Simulation summary

We ran r²SCAN on Fe7Nb2Ta4 (space group R-3m) and found that its bulk modulus is 187 GPa.